CrB-type ZrNi, geometry optimized at the r²SCAN level, axis convention a < c < b | r²SCAN (remark: the lattice has imaginary phonons at 295 K in one or more functionals) | (ρ₀λ)_a, constant mean free path: 12.3 ×10⁻¹⁶ Ω m² | (ρ₀λ)_b, constant mean free path: 17.4 ×10⁻¹⁶ Ω m² | product of bulk resistivity and electron mean free path for current along c, with constant mean free path: 20.0 ×10⁻¹⁶ Ω m² | ρ×λ figure of merit (constant mean free path, from the isotropic average of the conductivity tensor): 15.9 ×10⁻¹⁶ Ω m²
clean (110) surface of rutile-phase TiO2 following HBr adsorption to a coverage of 5.2 molecules/nm², surface unit cell of 1.15 nm² | r²SCAN+rVV10 (remark: from a provisional projection; sensitive to the slab's thickness) | H-O ICOHP (avg.), added H attached to 1 O: -9.06 eV | ⟨ICOBI⟩(H–O), added H, CN_O = 1: 0.73